Simulation summary

Task: estimate the r2SCAN result for Nb3Tl2HS6 (P6_3/mcm, hexagonal).
Answer: density 5.99 g/cm³, signed distance to the hull of all other phases (positive above) 11 meV/atom, cohesive energy of the solid 4.67 eV atom⁻¹ and electronic DOS g(E_F) 0.13 per eV per atom